Simulation summary

- Mn8Ge (Fmmm): r2SCAN calculated band gap 0.00 eV